Computed values

We ran evGW0 on triclinic Ba3Pt3F16 (space group P-1) and found that its calculated energy band gap is 5.69 eV.